Calculated properties

LiMgIr4Sn4 in Pmm2, +1.5% biaxial strain in the (001) plane / mTASK / density of states N(E) averaged over approximately EF ± 0.2 eV 0.377 states/eV per atom